| crystal | case | theory | remark | result |
|---|---|---|---|---|
| AlSb (space group F-43m) doped with 5.4×10²⁰ cm⁻³ Cd occupying 3.12% of the Al sublattice | regular array of uncharged dopant atoms, r2SCAN+rVV10-optimized cell of the undoped host, spin-orbit effects omitted | HSE06 on r2SCAN geometries | not checked against measurements | band velocity at E_F normalised to the undoped value after correction for band folding by the dopant array 0.99; fraction of spectral weight remaining in the unfolded band at the Fermi surface (FS) 83 %; relative Cd weight in the band's Fermi-surface states 3.0 %; replaced-atom character of the undoped band at the Fermi surface 0.4 % |
| GaP (F-43m) with Zn on 3.12% of the Ga sites (7.7×10²⁰ cm⁻³) | periodic array of neutral dopants, at the undoped r2SCAN lattice, no spin-orbit coupling | TASK on r2SCAN geometries | not checked against measurements | band velocity at E_F normalised to the undoped value after correction for band folding by the dopant array 0.99; fraction of spectral weight remaining in the unfolded band at the Fermi surface (FS) 94 %; relative Zn weight in the band's Fermi-surface states 2.9 %; replaced-atom character of the undoped band at the Fermi surface 0.8 % |
| GaAlAs2 (space group P-4m2) in which S replaces 3.12% of the As atoms (6.8×10²⁰ cm⁻³) | ordered alloy, neutral dopants in a periodic supercell, undoped r2SCAN lattice parameters, without SOC | HSE06 on r2SCAN geometries | not checked against measurements | band velocity at E_F normalised to the undoped value after correction for band folding by the dopant array 0.99; fraction of spectral weight remaining in the unfolded band at the Fermi surface (FS) 90 %; relative S weight in the band's Fermi-surface states 3.4 %; replaced-atom character of the undoped band at the Fermi surface 1.1 % |
| β-Ga2O3:Lu (C2/m) with [Lu] = 1.6×10²¹ cm⁻³ (4.17% of the Ga sites) | charge-neutral periodic doping, site bonded to 6 oxygen atoms, cell fixed to the undoped r2SCAN lattice, dopant site symmetry m, no spin-orbit interaction | TASK on r2SCAN geometries | not checked against measurements | doped-to-undoped conduction band velocity ratio at the filling level for one electron per dopant, corrected for supercell band folding 1; unfolded conduction band (CB) weight at the Fermi level for an electron density equal to the dopant density 96 %; Lu character of the conduction band at the Fermi level corresponding to one electron per dopant 0.7 %; percentage contribution of the replaced atom to the undoped conduction band, at the level it would fill to if each dopant gave one electron 2.1 % |
| crystalline germanium (Fd-3m) with 6.8×10²⁰ cm⁻³ of zinc impurities occupying 1.56% of the lattice sites | regularly spaced neutral dopants, constrained to the pristine r2SCAN cell, no SO coupling, CBM assigned to the L point | LAK on r2SCAN geometries | not checked against measurements | band velocity at E_F normalised to the undoped value after correction for band folding by the dopant array 0.98; fraction of spectral weight remaining in the unfolded band at the Fermi surface (FS) 70 %; relative Zn weight in the band's Fermi-surface states 6.8 %; replaced-atom character of the undoped band at the Fermi surface 1.6 % |
| SiGe (space group F-43m) doped with 7.3×10²⁰ cm⁻³ O occupying 3.12% of the Ge sublattice | ordered alloy, periodic array of neutral dopants, at the undoped r2SCAN lattice, site symmetry mm2, no spin-orbit coupling | LAK on r2SCAN geometries | not checked against measurements | doped-to-undoped conduction band velocity ratio at the filling level for one electron per dopant, corrected for supercell band folding 0.93; unfolded conduction band (CB) weight at the Fermi level for an electron density equal to the dopant density 68 %; O character of the conduction band at the Fermi level corresponding to one electron per dopant 1.9 %; percentage contribution of the replaced atom to the undoped conduction band, at the level it would fill to if each dopant gave one electron 1.7 % |
| InAs (F-43m) with Sn on 3.12% of the As sites (5.6×10²⁰ cm⁻³) | periodic array of neutral dopants, at the undoped r2SCAN+rVV10 lattice, no spin-orbit coupling | LAK on r2SCAN geometries | not checked against measurements; the mass is rough, as the band is strongly mixed | band velocity at E_F normalised to the undoped value after correction for band folding by the dopant array 1 |
| cubic SrTiO3 (Pm-3m) with Nb on 3.7% of the Ti sites (6.2×10²⁰ cm⁻³) | periodic array of neutral dopants, at the undoped r2SCAN lattice, no spin-orbit coupling | r²SCAN | not checked against measurements; forms that distort the whole host were lower | band velocity at E_F normalised to the undoped value after correction for band folding by the dopant array 1.02; fraction of spectral weight remaining in the unfolded band at the Fermi surface (FS) 95 %; relative Nb weight in the band's Fermi-surface states 3.9 %; replaced-atom character of the undoped band at the Fermi surface 3.6 % |
| GaAlAs2 in the P-4m2 structure with 12.5% Si occupancy of the Al sublattice (1.4×10²¹ cm⁻³) | ordered alloy, neutral dopants in a periodic supercell, undoped r2SCAN lattice parameters, without SOC | LAK on r2SCAN geometries | not checked against measurements | band velocity at E_F normalised to the undoped value after correction for band folding by the dopant array 0.98; fraction of spectral weight remaining in the unfolded band at the Fermi surface (FS) 87 %; relative Si weight in the band's Fermi-surface states 6.3 %; replaced-atom character of the undoped band at the Fermi surface 1.4 % |
| α-Ga2O3 (R-3c) with a 6.25% Mo fraction on the Ga sublattice (2.6×10²¹ cm⁻³) | neutral dopants in a periodic supercell, undoped r2SCAN lattice parameters, without SOC | HSE06 on r2SCAN geometries | not checked against measurements | doped-to-undoped conduction band velocity ratio at the filling level for one electron per dopant, corrected for supercell band folding 0.90; unfolded conduction band (CB) weight at the Fermi level for an electron density equal to the dopant density 84 %; Mo character of the conduction band at the Fermi level corresponding to one electron per dopant 8.6 %; percentage contribution of the replaced atom to the undoped conduction band, at the level it would fill to if each dopant gave one electron 3.2 % |
| GaSb (F-43m) with Bi on 3.12% of the Sb sites (5.5×10²⁰ cm⁻³) | periodic array of neutral dopants, at the undoped r2SCAN+rVV10 lattice, no spin-orbit coupling | TASK on r2SCAN geometries | not checked against measurements | doped-to-undoped conduction band velocity ratio at the filling level for one electron per dopant, corrected for supercell band folding 1.01; unfolded conduction band (CB) weight at the Fermi level for an electron density equal to the dopant density 99 %; Bi character of the conduction band at the Fermi level corresponding to one electron per dopant 1.7 %; percentage contribution of the replaced atom to the undoped conduction band, at the level it would fill to if each dopant gave one electron 1.6 % |
| heavily doped InGaZnO4 (R3m) in which 1.4×10²¹ antimony atoms per cm³ replace 11.1% of the gallium atoms | ordered uncharged dopants of point symmetry m, crystal with separate gallium and zinc layers, r2SCAN-optimized lattice of the undoped material, spin-orbit effects ignored | HSE06 on r2SCAN geometries | not checked against measurements; another form is close in energy, and other methods may prefer it | doped-to-undoped conduction band velocity ratio at the filling level for one electron per dopant, corrected for supercell band folding 0.92; unfolded conduction band (CB) weight at the Fermi level for an electron density equal to the dopant density 74 %; Sb character of the conduction band at the Fermi level corresponding to one electron per dopant 5.3 %; percentage contribution of the replaced atom to the undoped conduction band, at the level it would fill to if each dopant gave one electron 1.8 % |
| AlP (F-43m) with 6.25% of the Al atoms replaced by Be (1.5×10²¹ cm⁻³) | neutral dopants in a periodic supercell, undoped r2SCAN lattice parameters, without SOC | TASK on r2SCAN geometries | not checked against measurements | band velocity at E_F normalised to the undoped value after correction for band folding by the dopant array 1.01; fraction of spectral weight remaining in the unfolded band at the Fermi surface (FS) 90 %; relative Be weight in the band's Fermi-surface states 2.2 %; replaced-atom character of the undoped band at the Fermi surface 1.0 % |
| BAs (space group F-43m) doped with 5.7×10²⁰ cm⁻³ S occupying 1.56% of the As sublattice | neutral dopants in a periodic supercell, undoped r2SCAN lattice parameters, without SOC | LAK on r2SCAN geometries | not checked against measurements | band velocity at E_F normalised to the undoped value after correction for band folding by the dopant array 0.93; fraction of spectral weight remaining in the unfolded band at the Fermi surface (FS) 80 %; relative S weight in the band's Fermi-surface states 6.8 %; replaced-atom character of the undoped band at the Fermi surface 0.9 % |
| AlN:B (P63mc, [B] = 1.3×10²¹ cm⁻³, 2.78% of Al sites) | neutral dopants in a periodic supercell, undoped r2SCAN lattice parameters, without SOC | r²SCAN | not checked against measurements | doped-to-undoped conduction band velocity ratio at the filling level for one electron per dopant, corrected for supercell band folding 0.90; unfolded conduction band (CB) weight at the Fermi level for an electron density equal to the dopant density 82 %; B character of the conduction band at the Fermi level corresponding to one electron per dopant 5.2 %; percentage contribution of the replaced atom to the undoped conduction band, at the level it would fill to if each dopant gave one electron 1.8 % |
| BP (space group F-43m) doped with 6.7×10²⁰ cm⁻³ Ge occupying 1.56% of the B sublattice | neutral dopants in a periodic supercell, undoped r2SCAN lattice parameters, without SOC | HSE06 on r2SCAN geometries | not checked against measurements | band velocity at E_F normalised to the undoped value after correction for band folding by the dopant array 1.01; fraction of spectral weight remaining in the unfolded band at the Fermi surface (FS) 87 %; relative Ge weight in the band's Fermi-surface states 4.4 %; replaced-atom character of the undoped band at the Fermi surface 0.6 % |
| Br-doped cubic ZnS (F-43m) with 3.12% of the S sites substituted (8.0×10²⁰ cm⁻³) | neutral dopants in a periodic supercell, undoped r2SCAN lattice parameters, without SOC | LAK on r2SCAN geometries | not checked against measurements | band velocity at E_F normalised to the undoped value after correction for band folding by the dopant array 0.99; fraction of spectral weight remaining in the unfolded band at the Fermi surface (FS) 96 %; relative Br weight in the band's Fermi-surface states 1.9 %; replaced-atom character of the undoped band at the Fermi surface 1.7 % |
| Cl-doped wurtzite CdSe (P6₃mc) with Cl on 2.78% of the Se sites (4.9×10²⁰ cm⁻³) | regular array of uncharged dopant atoms, r2SCAN+rVV10-optimized cell of the undoped host, spin-orbit effects omitted | TASK on r2SCAN geometries | not checked against measurements | band velocity at E_F normalised to the undoped value after correction for band folding by the dopant array 0.98; fraction of spectral weight remaining in the unfolded band at the Fermi surface (FS) 97 %; relative Cl weight in the band's Fermi-surface states 1.3 %; replaced-atom character of the undoped band at the Fermi surface 1.3 % |